Relaxed structures from a DFT study of these cases:
- MoCl5 adsorbed on a full inhibitor layer of 1,2-ethanedithiol (bound by ethanedithiol + OH* → C2H5S2* + H2O; 2.7 per nm²) on amorphous Al2O3 with 7.2 OH per nm²
- the reaction [C2H5S2]* + MoCl5 → Cl* + [C2H5S2]MoCl4 at a full inhibitor layer of 1,2-ethanedithiol (bound by ethanedithiol + OH* → C2H5S2* + H2O; 2.7 per nm²) on amorphous Al2O3 with 7.2 OH per nm²
- the reaction MoCl5 → MoCl4* + Cl* at a full inhibitor layer of 1,2-ethanedithiol (bound by ethanedithiol + OH* → C2H5S2* + H2O; 2.7 per nm²) on amorphous Al2O3 with 7.2 OH per nm²
- the reaction O-H* + MoCl5 → O-MoCl4* + HCl at a full inhibitor layer of 1,2-ethanedithiol (bound by ethanedithiol + OH* → C2H5S2* + H2O; 2.7 per nm²) on amorphous Al2O3 with 7.2 OH per nm²
- MoCl5 adsorbed on a full inhibitor layer of 1,2-ethanedithiol (bound by ethanedithiol + OH* → C2H5S2* + H2O; 2.7 per nm²), less one molecule per cell, on amorphous Al2O3 with 7.2 OH per nm²
- the reaction [C2H5S2]* + MoCl5 → Cl* + [C2H5S2]MoCl4 at a full inhibitor layer of 1,2-ethanedithiol (bound by ethanedithiol + OH* → C2H5S2* + H2O; 2.7 per nm²), less one molecule per cell, on amorphous Al2O3 with 7.2 OH per nm²
- the reaction MoCl5 → MoCl4* + Cl* at a full inhibitor layer of 1,2-ethanedithiol (bound by ethanedithiol + OH* → C2H5S2* + H2O; 2.7 per nm²), less one molecule per cell, on amorphous Al2O3 with 7.2 OH per nm²
- the reaction O-H* + MoCl5 → O-MoCl4* + HCl at a full inhibitor layer of 1,2-ethanedithiol (bound by ethanedithiol + OH* → C2H5S2* + H2O; 2.7 per nm²), less one molecule per cell, on amorphous Al2O3 with 7.2 OH per nm²

They can include metastable forms and reference structures, such as a clean host or a free molecule. Learned potentials proposed many of the starting structures, and made any amorphous part.

A slab (Al36C4Cl5H22MoO59S4, net moment 1 μB), relaxed in r2SCAN+rVV10 with the first 52 atoms held:
131
Lattice="10.3634 0 0 -0.0736 10.699 0 0 0 30" pbc="T T F"
H 0.559 4.656 6
H 9.607 0.713 6.199
H 5.632 10.403 6.731
O 0.467 5.129 6.829
O 9.748 10.666 6.761
H 9.216 6.821 7.071
O 5.081 10.394 7.52
H 5.85 3.325 7.611
H 1.074 0.032 7.696
O 8.667 6.339 7.703
O 9.895 2.857 7.856
O 7.309 9.059 7.923
O 7.394 1.112 8.008
O 5.21 2.731 8.013
O 2.407 3.369 8.13
Al 9.449 4.684 8.081
Al 1.776 5.05 8.104
O 2.843 6.349 8.106
Al 8.641 10.293 8.097
O 1.708 0.529 8.281
Al 1.059 2.227 8.485
Al 5.694 1.061 8.626
O 7.882 4.029 8.639
O 9.609 8.793 8.656
Al 8.473 2.212 8.85
Al 5.698 9.097 8.78
Al 8.071 7.672 8.858
O 3.776 9.044 9.201
Al 3.864 3.176 9.336
O 0.419 4.942 9.326
O 9.387 0.712 9.424
Al 3.141 7.388 9.432
O 4.031 1.361 9.509
O 6.329 7.542 9.528
Al 2.936 10.63 9.5
O 5.972 10.427 9.972
Al 6.879 4.149 10.114
O 0.801 2.328 10.245
O 5.134 4.168 10.174
Al 10.305 8.272 10.16
O 1.593 7.613 10.329
O 9.011 7.104 10.36
O 7.605 2.534 10.503
O 2.728 4.054 10.619
Al 0.226 0.58 10.739
O 4.096 6.629 10.674
Al 0.954 4.024 10.781
O 1.936 10.629 10.955
O 7.274 5.504 11.122
Al 5.875 6.843 11.183
O 9.971 9.604 11.252
Al 4.009 4.947 11.604
Al 5.909 10.113 11.64
Al 8.88 5.922 11.718
O 10.05 4.538 11.942
Al 8.025 1.816 12.086
Al 2.015 7.222 12.097
O 9.745 1.323 12.181
O 6.395 8.442 12.189
O 4.392 10.516 12.493
O 6.901 0.544 12.587
O 5.265 5.967 12.598
O 4.575 3.569 12.735
O 2.548 5.651 12.694
O 0.301 7.462 12.667
Al 2.546 10.392 12.662
Al 10.111 9.153 12.901
O 2.763 8.541 13.027
O 2.299 1.445 13.239
O 7.678 3.095 13.223
O 8.614 5.941 13.528
O 0.905 10.243 13.539
Al 0.385 1.23 13.677
Al 3.529 2.554 13.683
Al 6.05 3.317 13.804
Al 9.681 4.36 13.829
Al 7.115 8.465 13.853
Al 5.315 0.208 14.029
O 8.851 8.64 13.99
Al 5.214 6.137 14.286
O 5.041 1.885 14.441
O 0.195 2.857 14.412
O 0.556 5.514 14.425
Al 9.992 7.035 14.4
Al 2.278 5.436 14.57
O 2.633 3.674 14.72
O 9.346 0.804 14.82
H 1.688 3.322 14.802
O 6.561 7.129 14.814
Al 2.897 8.351 14.85
O 6.549 9.924 14.772
O 6.043 4.694 14.913
O 3.625 6.668 14.869
O 3.79 9.997 14.945
O 1.116 8.041 15.207
Al 7.651 5.631 15.329
O 8.698 4.162 15.427
Al 7.976 0.06 15.555
Al 9.173 2.468 15.666
H 3.726 10.417 15.835
O 9.012 6.783 15.93
O 7.457 1.725 16.049
H 0.849 8.251 16.128
H 1.501 0.915 16.207
H 9.562 6.432 16.645
H 5.602 8.002 16.585
H 6.954 1.918 16.853
Cl 1.875 5.4 17.013
H 2.57 2.988 17.148
O 8.22 9.99 17.103
H 4.563 5.703 17.177
C 1.439 1.131 17.279
S 3.362 8.368 17.446
S 4.191 1.294 17.515
H 2.732 7.124 17.495
C 5.108 7.782 17.528
S 10.141 1.792 17.707
C 2.544 2.064 17.724
S 6.843 5.576 17.746
H 1.518 0.178 17.803
C 5.168 6.302 17.859
Cl 0.224 8.671 18.177
H 7.522 6.583 18.338
H 5.587 8.368 18.313
H 4.135 0.485 18.588
Mo 8.865 10.306 18.739
H 2.431 2.336 18.773
H 4.8 6.108 18.867
Cl 7.285 1.177 19.267
Cl 7.776 8.66 19.945
Cl 10.33 0.237 20.466

A slab (Al36C4Cl4H21MoO59S4, net moment 1 μB), relaxed in r2SCAN+rVV10 with the first 52 atoms held:
129
Lattice="10.3634 0 0 -0.0736 10.699 0 0 0 30" pbc="T T F"
H 0.559 4.656 6
H 9.607 0.713 6.199
H 5.632 10.403 6.731
O 0.467 5.129 6.829
O 9.748 10.666 6.761
H 9.216 6.821 7.071
O 5.081 10.394 7.52
H 5.85 3.325 7.611
H 1.074 0.032 7.696
O 8.667 6.339 7.703
O 9.895 2.857 7.856
O 7.309 9.059 7.923
O 7.394 1.112 8.008
O 5.21 2.731 8.013
O 2.407 3.369 8.13
Al 9.449 4.684 8.081
Al 1.776 5.05 8.104
O 2.843 6.349 8.106
Al 8.641 10.293 8.097
O 1.708 0.529 8.281
Al 1.059 2.227 8.485
Al 5.694 1.061 8.626
O 7.882 4.029 8.639
O 9.609 8.793 8.656
Al 8.473 2.212 8.85
Al 5.698 9.097 8.78
Al 8.071 7.672 8.858
O 3.776 9.044 9.201
Al 3.864 3.176 9.336
O 0.419 4.942 9.326
O 9.387 0.712 9.424
Al 3.141 7.388 9.432
O 4.031 1.361 9.509
O 6.329 7.542 9.528
Al 2.936 10.63 9.5
O 5.972 10.427 9.972
Al 6.879 4.149 10.114
O 0.801 2.328 10.245
O 5.134 4.168 10.174
Al 10.305 8.272 10.16
O 1.593 7.613 10.329
O 9.011 7.104 10.36
O 7.605 2.534 10.503
O 2.728 4.054 10.619
Al 0.226 0.58 10.739
O 4.096 6.629 10.674
Al 0.954 4.024 10.781
O 1.936 10.629 10.955
O 7.274 5.504 11.122
Al 5.875 6.843 11.183
O 9.971 9.604 11.252
Al 4.009 4.947 11.604
Al 8.877 5.939 11.718
Al 5.914 10.122 11.653
O 10.046 4.554 11.952
Al 8.036 1.814 12.08
Al 1.991 7.271 12.089
O 9.762 1.321 12.215
O 6.393 8.442 12.202
O 4.407 10.505 12.53
O 6.946 0.529 12.579
O 2.47 5.645 12.555
O 5.239 5.957 12.594
O 4.53 3.551 12.739
O 0.277 7.454 12.689
Al 2.557 10.374 12.694
Al 10.083 9.146 12.901
O 2.743 8.522 13.088
O 7.674 3.115 13.187
O 2.316 1.417 13.317
O 8.608 5.962 13.535
O 0.889 10.218 13.541
Al 0.424 1.205 13.701
Al 3.505 2.585 13.8
Al 6.033 3.311 13.756
Al 9.62 4.388 13.818
Al 7.086 8.48 13.884
O 8.827 8.678 14.01
Al 5.295 0.192 14.099
O 0.281 2.917 14.334
Al 2.267 5.343 14.299
Al 5.154 6.113 14.285
Al 9.973 7.038 14.448
O 5.072 1.891 14.463
O 0.553 5.504 14.521
H 1.217 3.263 14.647
O 2.631 3.725 14.773
O 3.518 6.543 14.83
O 6.483 7.132 14.804
O 6.604 9.971 14.824
O 6.023 4.679 14.876
O 9.449 0.901 14.952
Al 2.863 8.285 14.968
O 3.83 9.95 14.968
Al 7.585 5.614 15.324
O 1.027 8.028 15.256
O 8.654 4.136 15.376
Al 8.082 0.035 15.611
Al 9.221 2.527 15.848
O 8.894 6.781 15.904
H 3.793 10.231 15.91
H 1.722 1.437 16.133
H 0.893 8.023 16.22
O 7.601 1.634 16.294
H 5.508 7.985 16.658
H 9.263 6.769 16.799
H 6.973 1.824 17.002
H 4.38 5.656 16.967
O 8.454 9.753 17.06
C 1.629 1.582 17.214
H 3.056 3.194 17.171
S 3.174 8.272 17.335
C 4.906 7.696 17.518
S 4.396 1.277 17.561
S 0.176 2.621 17.639
H 1.521 0.596 17.673
C 2.873 2.28 17.737
S 6.619 5.399 17.665
C 4.947 6.187 17.732
H 5.312 8.2 18.395
H 7.273 6.268 18.462
Cl 10.259 7.74 18.476
H 4.154 0.41 18.558
H 4.521 5.918 18.698
H 2.764 2.541 18.789
Mo 8.744 9.561 18.788
Cl 7.353 0.545 19.427
Cl 0.035 10.576 19.922
Cl 7.486 8.126 20.035

A slab (Al36C4H22O59S4), relaxed in r2SCAN+rVV10 with the first 52 atoms held:
125
Lattice="10.3634 0 0 -0.0736 10.699 0 0 0 27.5" pbc="T T F"
H 0.559 4.656 6
H 9.607 0.713 6.199
H 5.632 10.403 6.731
O 0.467 5.129 6.829
O 9.748 10.666 6.761
H 9.216 6.821 7.071
O 5.081 10.394 7.52
H 5.85 3.325 7.611
H 1.074 0.032 7.696
O 8.667 6.339 7.703
O 9.895 2.857 7.856
O 7.309 9.059 7.923
O 7.394 1.112 8.008
O 5.21 2.731 8.013
O 2.407 3.369 8.13
Al 9.449 4.684 8.081
Al 1.776 5.05 8.104
O 2.843 6.349 8.106
Al 8.641 10.293 8.097
O 1.708 0.529 8.281
Al 1.059 2.227 8.485
Al 5.694 1.061 8.626
O 7.882 4.029 8.639
O 9.609 8.793 8.656
Al 8.473 2.212 8.85
Al 5.698 9.097 8.78
Al 8.071 7.672 8.858
O 3.776 9.044 9.201
Al 3.864 3.176 9.336
O 0.419 4.942 9.326
O 9.387 0.712 9.424
Al 3.141 7.388 9.432
O 4.031 1.361 9.509
O 6.329 7.542 9.528
Al 2.936 10.63 9.5
O 5.972 10.427 9.972
Al 6.879 4.149 10.114
O 0.801 2.328 10.245
O 5.134 4.168 10.174
Al 10.305 8.272 10.16
O 1.593 7.613 10.329
O 9.011 7.104 10.36
O 7.605 2.534 10.503
O 2.728 4.054 10.619
Al 0.226 0.58 10.739
O 4.096 6.629 10.674
Al 0.954 4.024 10.781
O 1.936 10.629 10.955
O 7.274 5.504 11.122
Al 5.875 6.843 11.183
O 9.971 9.604 11.252
Al 4.009 4.947 11.604
Al 5.899 10.128 11.648
Al 8.882 5.933 11.72
O 10.042 4.54 11.952
Al 8.034 1.82 12.085
Al 1.992 7.265 12.082
O 9.756 1.318 12.221
O 6.376 8.447 12.191
O 4.394 10.519 12.519
O 6.909 0.561 12.568
O 2.471 5.643 12.559
O 5.242 5.959 12.599
O 4.534 3.556 12.747
O 0.276 7.434 12.673
Al 2.551 10.383 12.696
Al 10.085 9.129 12.895
O 2.739 8.525 13.072
O 7.692 3.125 13.204
O 2.306 1.417 13.334
O 8.598 5.931 13.539
O 0.881 10.207 13.548
Al 0.398 1.189 13.723
Al 3.502 2.588 13.806
Al 6.039 3.325 13.767
Al 9.59 4.354 13.823
Al 7.073 8.489 13.868
O 8.818 8.629 13.965
Al 5.317 0.212 14.072
Al 2.255 5.344 14.301
Al 5.158 6.117 14.292
O 0.266 2.901 14.366
Al 9.958 7.015 14.432
O 5.075 1.903 14.473
O 0.534 5.481 14.517
H 1.196 3.255 14.664
O 2.631 3.73 14.783
O 3.518 6.549 14.833
O 6.483 7.146 14.814
O 6.602 9.977 14.783
O 6.034 4.69 14.897
Al 2.865 8.295 14.938
O 3.837 9.952 14.948
O 9.417 0.892 14.965
O 1.037 7.993 15.226
Al 7.603 5.639 15.336
O 8.647 4.137 15.416
Al 8.012 10.66 15.671
Al 9.185 2.502 15.875
O 8.93 6.802 15.948
H 3.785 10.241 15.884
H 1.631 1.268 16.245
H 0.96 7.846 16.181
O 7.592 1.582 16.344
H 8.651 7.66 16.335
H 5.448 8.079 16.684
O 8.384 9.424 16.838
H 6.876 1.816 16.943
H 4.421 5.716 16.959
H 2.953 3.141 17.11
C 1.576 1.494 17.314
S 3.106 8.314 17.325
C 4.846 7.77 17.538
S 4.358 1.289 17.569
H 8.933 9.674 17.584
C 2.814 2.264 17.743
S 0.093 2.5 17.722
S 6.659 5.6 17.726
C 4.937 6.265 17.747
H 1.517 0.54 17.842
H 7.267 6.655 18.298
H 5.245 8.282 18.418
H 4.091 0.383 18.525
H 4.494 5.972 18.698
H 2.734 2.59 18.779

A slab (Al36C4Cl5H22MoO59S4, net moment 1 μB), relaxed in r2SCAN+rVV10 with the first 52 atoms held:
131
Lattice="10.3634 0 0 -0.0736 10.699 0 0 0 30" pbc="T T F"
H 0.559 4.656 6
H 9.607 0.713 6.199
H 5.632 10.403 6.731
O 0.467 5.129 6.829
O 9.748 10.666 6.761
H 9.216 6.821 7.071
O 5.081 10.394 7.52
H 5.85 3.325 7.611
H 1.074 0.032 7.696
O 8.667 6.339 7.703
O 9.895 2.857 7.856
O 7.309 9.059 7.923
O 7.394 1.112 8.008
O 5.21 2.731 8.013
O 2.407 3.369 8.13
Al 9.449 4.684 8.081
Al 1.776 5.05 8.104
O 2.843 6.349 8.106
Al 8.641 10.293 8.097
O 1.708 0.529 8.281
Al 1.059 2.227 8.485
Al 5.694 1.061 8.626
O 7.882 4.029 8.639
O 9.609 8.793 8.656
Al 8.473 2.212 8.85
Al 5.698 9.097 8.78
Al 8.071 7.672 8.858
O 3.776 9.044 9.201
Al 3.864 3.176 9.336
O 0.419 4.942 9.326
O 9.387 0.712 9.424
Al 3.141 7.388 9.432
O 4.031 1.361 9.509
O 6.329 7.542 9.528
Al 2.936 10.63 9.5
O 5.972 10.427 9.972
Al 6.879 4.149 10.114
O 0.801 2.328 10.245
O 5.134 4.168 10.174
Al 10.305 8.272 10.16
O 1.593 7.613 10.329
O 9.011 7.104 10.36
O 7.605 2.534 10.503
O 2.728 4.054 10.619
Al 0.226 0.58 10.739
O 4.096 6.629 10.674
Al 0.954 4.024 10.781
O 1.936 10.629 10.955
O 7.274 5.504 11.122
Al 5.875 6.843 11.183
O 9.971 9.604 11.252
Al 4.009 4.947 11.604
Al 5.896 10.123 11.642
Al 8.88 5.929 11.718
O 10.05 4.543 11.957
Al 8.027 1.82 12.089
Al 2.004 7.272 12.085
O 9.752 1.321 12.217
O 6.377 8.441 12.175
O 4.39 10.531 12.493
O 6.894 0.562 12.575
O 2.482 5.651 12.572
O 5.243 5.96 12.602
O 4.531 3.56 12.748
O 0.296 7.454 12.695
Al 2.553 10.396 12.701
Al 10.09 9.145 12.897
O 2.754 8.532 13.071
O 7.675 3.113 13.215
O 2.289 1.441 13.312
O 8.614 5.945 13.532
O 0.885 10.219 13.557
Al 0.393 1.202 13.724
Al 3.489 2.596 13.8
Al 6.027 3.327 13.778
Al 9.617 4.377 13.834
Al 7.074 8.47 13.846
Al 5.326 0.231 14.038
O 8.816 8.661 13.963
Al 2.269 5.359 14.319
Al 5.158 6.114 14.297
O 0.261 2.906 14.39
Al 9.989 7.036 14.442
O 5.054 1.91 14.477
O 0.548 5.494 14.526
H 1.186 3.256 14.68
O 2.645 3.742 14.792
O 6.49 7.137 14.801
O 6.565 9.937 14.752
O 9.377 0.9 14.923
O 6.027 4.689 14.917
O 3.529 6.565 14.855
Al 2.89 8.32 14.932
O 3.796 10.028 14.895
Al 7.609 5.659 15.336
O 1.082 7.998 15.269
O 8.644 4.153 15.403
Al 7.995 10.616 15.607
Al 9.015 2.477 15.826
H 3.74 10.267 15.843
O 8.94 6.82 15.918
O 7.447 1.544 16.174
H 0.966 7.889 16.23
H 8.677 7.667 16.339
H 5.655 8.251 16.64
O 8.367 9.423 16.809
H 6.789 1.679 16.874
H 4.461 3.638 16.878
H 2.157 2.716 17.005
H 4.537 5.945 16.992
S 3.325 8.537 17.309
C 5.06 7.978 17.509
H 8.978 9.645 17.515
S 4.627 1.422 17.635
S 6.763 5.69 17.735
Cl 9.929 2.304 17.76
C 4.099 3.162 17.792
S 1.877 4.883 17.811
C 5.099 6.478 17.757
C 2.591 3.197 17.88
H 7.475 6.693 18.28
H 5.47 8.506 18.373
Cl 0.289 7.479 18.563
H 4.587 3.615 18.654
H 4.649 6.238 18.72
H 2.222 2.703 18.773
H 4.312 1.027 18.88
Mo 1.225 5.694 19.791
Cl 9.517 5.053 20.407
Cl 2.722 7.158 20.633
Cl 2.195 3.98 21.003

A slab (Al36C2ClH17O59S2), relaxed in r2SCAN+rVV10 with the first 52 atoms held:
117
Lattice="10.3634 0 0 -0.0736 10.699 0 0 0 30" pbc="T T F"
H 0.559 4.656 6
H 9.607 0.713 6.199
H 5.632 10.403 6.731
O 0.467 5.129 6.829
O 9.748 10.666 6.761
H 9.216 6.821 7.071
O 5.081 10.394 7.52
H 5.85 3.325 7.611
H 1.074 0.032 7.696
O 8.667 6.339 7.703
O 9.895 2.857 7.856
O 7.309 9.059 7.923
O 7.394 1.112 8.008
O 5.21 2.731 8.013
O 2.407 3.369 8.13
Al 9.449 4.684 8.081
Al 1.776 5.05 8.104
O 2.843 6.349 8.106
Al 8.641 10.293 8.097
O 1.708 0.529 8.281
Al 1.059 2.227 8.485
Al 5.694 1.061 8.626
O 7.882 4.029 8.639
O 9.609 8.793 8.656
Al 8.473 2.212 8.85
Al 5.698 9.097 8.78
Al 8.071 7.672 8.858
O 3.776 9.044 9.201
Al 3.864 3.176 9.336
O 0.419 4.942 9.326
O 9.387 0.712 9.424
Al 3.141 7.388 9.432
O 4.031 1.361 9.509
O 6.329 7.542 9.528
Al 2.936 10.63 9.5
O 5.972 10.427 9.972
Al 6.879 4.149 10.114
O 0.801 2.328 10.245
O 5.134 4.168 10.174
Al 10.305 8.272 10.16
O 1.593 7.613 10.329
O 9.011 7.104 10.36
O 7.605 2.534 10.503
O 2.728 4.054 10.619
Al 0.226 0.58 10.739
O 4.096 6.629 10.674
Al 0.954 4.024 10.781
O 1.936 10.629 10.955
O 7.274 5.504 11.122
Al 5.875 6.843 11.183
O 9.971 9.604 11.252
Al 4.009 4.947 11.604
Al 5.893 10.125 11.644
Al 8.881 5.934 11.72
O 10.048 4.546 11.955
Al 8.029 1.819 12.09
Al 1.995 7.268 12.081
O 9.755 1.321 12.218
O 6.377 8.449 12.19
O 4.393 10.529 12.513
O 6.896 0.559 12.576
O 2.475 5.648 12.561
O 5.243 5.96 12.6
O 0.284 7.444 12.678
Al 2.553 10.394 12.691
O 4.527 3.558 12.763
Al 10.092 9.138 12.895
O 2.746 8.532 13.062
O 7.674 3.115 13.209
O 2.307 1.426 13.327
O 8.607 5.941 13.537
O 0.888 10.216 13.546
Al 0.407 1.201 13.722
Al 3.497 2.589 13.829
Al 6.031 3.328 13.78
Al 9.619 4.376 13.827
Al 7.079 8.494 13.866
O 8.824 8.641 13.966
Al 5.344 0.226 14.053
Al 2.263 5.348 14.304
Al 5.163 6.121 14.294
O 0.268 2.911 14.376
Al 9.969 7.032 14.436
O 5.073 1.903 14.497
O 0.545 5.5 14.523
H 1.215 3.258 14.682
O 2.612 3.732 14.785
O 3.523 6.555 14.837
O 6.49 7.151 14.808
O 6.614 9.978 14.79
O 9.401 0.902 14.929
O 6.04 4.698 14.903
Al 2.878 8.303 14.917
O 3.874 9.956 14.931
O 1.053 8.007 15.227
Al 7.61 5.65 15.329
O 8.655 4.151 15.404
Al 8.034 10.65 15.659
Al 9.172 2.509 15.833
O 8.938 6.811 15.946
H 3.83 10.094 15.901
H 0.977 7.89 16.186
O 7.601 1.581 16.33
H 8.662 7.668 16.337
H 5.498 8.118 16.664
O 8.43 9.434 16.836
H 6.99 1.814 17.03
H 4.417 5.777 16.974
S 3.168 8.443 17.302
C 4.888 7.836 17.521
H 9.075 9.669 17.507
Cl 0.021 2.443 17.592
S 6.662 5.651 17.735
C 4.944 6.333 17.749
H 7.268 6.72 18.281
H 5.296 8.349 18.394
H 4.502 6.063 18.708
